Simulation summary

* a-In–Ga–Zn–O with cation ratio In:Ga:Zn = 4:1:1, O atom (bonded to 3 In and 1 Zn; 3.04 Å from the defect) at interstitial H (charge -1; as H on metal; nearest metals Zn at 1.8 Å, In at 1.8 Å, Zn at 3.2 Å, Ga at 3.4 Å and Ga at 3.7 Å): HSE06 on r2SCAN geometries (remark: such values missed their lab check; a learned potential made the glass; usually not the lowest form at this charge; includes a lasting rearrangement of the glass) quadrupole coupling C_Q of ¹⁷O -3.71 MHz